[HSE06] alpha-Al2O3, Rh incorporated on the Al sublattice, in its lowest form at each charge (remark: the supercell may bias an open shell's anisotropy; not checked against measurements): Fermi level above EV at which the stable charge state changes between +1 and 0, for a hydrostatic volume change of -1.5% = 1.606 eV, Fermi level above EV at which the stable charge state changes between +1 and 0, for a hydrostatic volume change of +1.5% = 1.601 eV, (+1/0) charge transition level above the VBM at -2% biaxial strain in the (001) plane = 1.548 eV, (+1/0) charge transition level above the VBM at +2% biaxial strain in the (001) plane = 1.437 eV, thermodynamic transition level (+1/0) relative to the valence band maximum, uniaxial stress along [100] giving -1% strain, energetically preferred orientation = 1.598 eV, thermodynamic transition level (+1/0) relative to the valence band maximum, uniaxial stress along [100] giving +1% strain, energetically preferred orientation = 1.582 eV
[HSE06] HfZrO4 (Pc), Au on Hf's site, an ordered alloy, in its lowest form at each charge (remark: the supercell may bias an open shell's anisotropy; not checked against measurements): Fermi level above EV at which the stable charge state changes between +1 and 0, for a hydrostatic volume change of -1.5% = 1.302 eV, Fermi level above EV at which the stable charge state changes between +1 and 0, for a hydrostatic volume change of +1.5% = 1.387 eV, (+1/0) charge transition level above the VBM at -2% biaxial strain in the (001) plane = 1.194 eV, (+1/0) charge transition level above the VBM at +2% biaxial strain in the (001) plane = 1.558 eV, (+1/0) charge transition level above the VBM at -1% strain under uniaxial stress along [100] = 1.272 eV, (+1/0) charge transition level above the VBM at +1% strain under uniaxial stress along [100] = 1.412 eV